Calculated properties

La₂Ag₃Cu₃Al₄ (Amm2, No. 38) / r2SCAN / longest Ag bond length in the first coordination shell: 3.261 Å
WAs2 (C2/m), -0.8% biaxial strain in the (010) plane / PBE / longest As bond length in the first coordination shell: 2.977 Å / (010) out-of-plane strain: 0.628 %
WMoS₂Se₂ (Pm, No. 6), +1.5% biaxial strain in the (001) plane / GFN1-xTB (tight binding) (remark: doubtful: it relaxed to a cell whose proportions differ from the given one's by over 8%) / hole effective mass (harmonic mean over directions): 0.842 m0 / E_strained − E_unstrained: 4.827 meV per atom / mean in-plane stress (negative in compression): 2.782 GPa
TaAs (I4₁md, No. 109), -0.75% biaxial strain in the (001) plane / LDA / (001) out-of-plane strain: 0.832 %
LaGaGe (I4₁md, No. 109) / PBEsol / mean atomic volume: 23 Å³/atom
HfZr₂TiO₈ (I4̄, No. 82), +3% uniaxial strain along [001], other dimensions held / PBE / CBM effective mass: 2.86 m0
Ba₂HgZnO₄ (P4/mmm, No. 123), +2% biaxial strain in the (001) plane, other dimensions held / MACE-MPA-0 (machine-learned potential) (remark: without LO-TO splitting) / highest-frequency Γ mode without LO–TO splitting: 597 cm^-1
AlCu (P4/mmm, No. 123), +1.5% biaxial strain in the (001) plane / r2SCAN (remark: doubtful) / E_strained − E_unstrained: 3.070 meV per atom